{"formula": "W substituting for In near the a-HfO2/a-In3GaZn2O8 interface", "case": "0.7 Å into the amorphous In3GaZn2O8 from interface 2, at a site bonded to 6 O, Fermi level at the VBM of amorphous In3GaZn2O8, against bcc W and tetragonal In", "xc": "DFT-r2SCAN", "remark": "one site in one model; includes a wider rearrangement of the stack; not converged with the cell's size; not checked against measurements", "formation energy (q = +3) [eV]": -6.17}
{"formula": "polar orthorhombic (Pca21) Hf0.5Zr0.5O2 with Eu on 12.5% of the cation sites and compensating vacancies on 3.12% of the O sites", "case": "stress-free, one quasi-random Hf14Zr14Eu4O62 cell, single domain, axis 1 the long one and 3 along the polarization as counted from fluorite", "xc": "DFT (LDA)", "remark": "not checked against measurements", "C44 [GPa]": 70, "C55 [GPa]": 67, "C66 [GPa]": 97}
{"formula": "SiCl3/TaSi2(10-12) (Si-terminated, Si precoverage 7.9 nm⁻²)", "case": "lateral cell area: 1.53 nm²", "xc": "RPBE//rev-vdW-DF2", "remark": "the same calculation in rev-vdW-DF2 missed its lab check on clean surfaces", "E_form (ref. HCl(g), SiH4(g), H2(g)) [eV]": -1.98, "shift in adsorption energy vs. the clean surface (positive if weaker) [eV]": 0.20}
{"formula": "Al(CH3)2I adsorbed on the Al/Cu-terminated (001) surface of η2-CuAl, indexed with b < c < a", "xc": "detailed balance with unit sticking on optB88-vdW//rev-vdW-DF2", "remark": "the same calculation in rev-vdW-DF2 missed its lab check on binding energies", "log10 of the desorption rate constant in s⁻¹ at 200 °C": -0.2, "log10 of the desorption rate constant in s⁻¹ at 300 °C": 3.0, "log10 of the desorption rate constant in s⁻¹ at 400 °C": 5.2}
{"formula": "α-cristobalite SiO2(101) with a single-silanol density of 4.9 nm⁻²", "case": "band of the Hf-O stretch of OH bonded to Hf (mixed with the Ti-O stretch of O bonded to C, Hf and Ti; Hf-O stretch of O bonded to Hf and Ti; 2 modes per cell) at the reacting site after the step Hf-O-H* + Ti(OMe)4 → Hf-O-Ti(OMe)3* + MeOH (earlier: HfCl4 binds at O-H and loses Cl as HCl, then H2O replaces the grafted group's Cl with OH, releasing HCl (three times)), A_cell = 1.6 nm²", "xc": "r²SCAN+rVV10", "remark": "such values missed their lab check in r2SCAN+rVV10; the product may have lower forms; less sure, as it couples to atoms that were held", "harmonic wave number of the lowest-energy mode in the band [1/cm]": 524, "maximum harmonic wavenumber among the band's modes [1/cm]": 545}
{"formula": "HF-adsorbed anatase TiO2(001) (7.0 HF/nm², initially bare)", "case": "removal of one surface atom as H2O(g), A = 1.28 nm² per surface cell", "xc": "RPBE//r²SCAN+rVV10", "remark": "not checked against measurements; a rebuilt layer, which a real surface needn't reach; an upper bound; the starting surface has a lower form", "energy cost of removal at the easiest site found, with any ligands abstracted from the surface [eV]": 0.41}
{"formula": "fluorinated (-111) facet of m-HfO2 (θ_F = 18.3 nm⁻²)", "case": "F atom (bonded to Si; one of 3 alike) of intact adsorbed SiF4, adsorbate coverage of 0.76 per nm²", "xc": "r²SCAN on r²SCAN+rVV10 geometries", "remark": "the surface is metastable, as it has a lower form", "ground-state Bader charge of F [e]": -0.81, "Bader charge on core-ionised F, counting the hole's positive charge [e]": 0.03, "core-hole-induced increase in the adsorbate's Bader electron count (overestimates CT)": 0.04, "difference between the highest and lowest initial-state F 1s shifts of like atoms [eV]": 0.10}
{"formula": "zinc-blende CdTe", "case": "vacancy–H complex (V_Cd–H_i), ground-state configuration in each charge state", "xc": "DFT-HSE06", "remark": "not checked against measurements", "ε(+1/−1) − Ev [eV]": 0.30, "pressure derivative of the (+1/-1) level position above the valence-band maximum [meV/GPa]": -89, "d[EC − ε(+1/-1)]/dP [meV/GPa]": 175}
{"formula": "lone Mn adatom on an octahedrally coordinated (1T) HfS2 monolayer", "case": "before reaction with the surface", "xc": "DFT-PBEsol", "remark": "the same calculation in r2SCAN+rVV10 missed its lab check", "−E_ads, relative to the free atom (positive for stable adsorption) [eV]": 3.41}
{"formula": "gas-phase dissociative ionization e⁻ + S(NEt2)2 → S(NEt2) + NEt2⁺ (rearranged) + 2 e⁻", "xc": "r²SCAN-D4//ωB97X-D3(BJ)", "remark": "not checked against measurements", "thermodynamic energy threshold E_thr at 0 K [eV]": 6.93}
{"formula": "reaction ZrCpCl2* + AlH3Cl* → ZrHCpCl2* + AlH2Cl* on Al-terminated D023-ZrAl3(110)", "xc": "r²SCAN+rVV10//rev-vdW-DF2", "remark": "this method puts whole depositions too far uphill", "ΔE_rxn (species adsorbed separately) [eV]": -0.55}
{"formula": "amorphous multicomponent oxide with In, Ga and Zn cations in a mole ratio of 1:1:2", "case": "Ga atom (neighbours O at 1.79, 1.85, 1.86 and 1.90 Å; nearest metal In at 2.99 Å; 2.53 Å from the defect) at interstitial H (charge +1; as a hydroxyl; nearest metals Ga at 2.5 Å, In at 2.7 Å, Zn at 2.7 Å, Zn at 2.7 Å and Zn at 2.9 Å)", "xc": "LAK on r²SCAN geometries", "remark": "such values missed their lab check; a learned potential made the glass", "nuclear quadrupole coupling constant C_Q of ⁷¹Ga [MHz]": -24.5, "quadrupolar asymmetry parameter ηQ": 0.63}